Computed values

Q: What does PBEsol ΔSCF on r²SCAN+rVV10 geometries give for an O atom (bonded to C, and to Ga of the surface) of intact adsorbed CO2 on amorphous InGaZnO4 bearing 6.9 OH groups per square nanometer (coverage 0.86 per nm²) (remark: not checked against measurements; one small patch, and a learned potential made the glass; the surface is metastable, as it has a lower form; at best metastable, as a reacted form is lower; a bond of the surface opens)?
A: The E_B(O 1s) − E_B(O 1s, O bonded to C in CO2 gas) is -4.68 eV.